First-principles data

Within MN12-SX, MgAgAsO4 (Cmcm) is found to have a calculated smallest direct gap of 3.628 eV.
NaAlNH (P6_3mc) was studied in CAM-B3LYP, where its calculated smallest direct gap equals 8.017 eV, its shear modulus (Hill average) equals 64.73 GPa, its Young's modulus (Hill average) equals 157.1 GPa, its elastic constant C11 equals 252.8 GPa, its elastic constant C12 equals 74.79 GPa and its elastic constant C13 equals 28.79 GPa.
Within HISS+SOC, Cu2HgSnSe3Te (Cm) (remark: doubtful) is found to have a calculated smallest direct gap of 0.481 eV.
Within DFT-HSE06, KNa2InCl6 (R-3) is found to have a calculated smallest direct gap of 5.268 eV.
Within HISS+SOC, strontium carbonate (C2/m) (lattice parameters set to BaCO3 values) is found to have a calculated smallest direct gap of 6.466 eV.
Within vdW-DF2, KTlH2Cl4 (I422) is found to have a calculated smallest direct gap of 4.313 eV.
KSr2InBr6 (R3) was studied in B1WC, where its calculated smallest direct gap equals 4.489 eV.
Within DFT-PBEsol, BaCa2P2 (P-3m1) (uniaxial [11-20] strain of +3%, laterally clamped) is found to have a calculated smallest direct gap of 1.432 eV.